| Compound | System | Method | Al-As distance (bond to the leaving group) [Å] |
|---|---|---|---|
| the second intermediate in the aqueous cleavage of the Al-As bond of Al(OH)2(H2O)-AsH2 (a cluster model of AlAs) by H3PO4 | 3 further explicit waters, etchant at 1 mol/L, a path on which the metal first binds the new group; at this point: with the bond whole and a new group other than water on the metal | B3LYP-D4/C-PCM | 2.553 |